First-principles data

Formula, System, Method, Remark, Shortest bond from adsorbate Si to surface Rh [Å], Shortest bond from adsorbate H to surface Rh [Å], Longest Si-H bond length within the adsorbate [Å]
SiH3 on acac-precovered Rh(111) (1.9 acac/nm²), "1.57 nm² cell, acac: acetylacetonate", rev-vdW-DF2, an adsorbed state may be short-lived, 2.27, 1.63, 1.90